Q: What does PET-OMAD-S (machine-learned potential) give for trigonal YGa<sub>2</sub>N<sub>3</sub> [P-3m1]?
A: The elastic stiffness c44 is 80.33 GPa, the Poisson's ratio from the Hill-averaged bulk and shear moduli is 0.316, the polycrystalline longitudinal elastic wave velocity v<sub>l</sub> is 6.487 km/s, the transverse elastic wave velocity in the polycrystal is 3.364 km/s and the Debye characteristic temperature from elastic data is 503.8 K.

Task: estimate the PET-OMat-S (machine-learned potential) result for rhombohedral Fe<sub>5</sub>Mn<sub>3</sub>Pt<sub>2</sub> [R-3m].
Answer: elastic stiffness c44 40.10 GPa

Task: estimate the PET-OMAD-S (machine-learned potential) result for BaSrPt2As2 [P-3m1].
Answer: elastic stiffness c44 26.89 GPa

Q: What does PET-MAD-S 1.6 (machine-learned potential) give for tetragonal Ba<sub>2</sub>ZrPbO<sub>6</sub> [P4/mmm]?
A: The elastic stiffness c44 is 76.52 GPa.